Ba4Bi2O (space group I4mm) by r²SCAN+rVV10 → volume per atom 37.1 Å³ per atom
Co2Ga3 (space group P-3m1) by DFT-r2SCAN (remark: the magnetic order is undecided) → highest magnetic moment on any atom 0.71 μ_B, saturation magnetic polarisation J_s 0.23 T, magnitude of the spin polarization at the Fermi level 43 %, energy advantage of parallel spin alignment over the best alternative arrangement 1 meV per magnetic atom
Rb5Cs2O2Br3 (space group I4/mmm) by diffusion Monte Carlo on cohesion (with LDA's fixed nodes, against r²SCAN) → DMC correction to the cohesive energy 0.08 eV/atom
SrMg2Bi2 (space group P-3m1) by r²SCAN+rVV10 → magnetic moment 0.00 μB per atom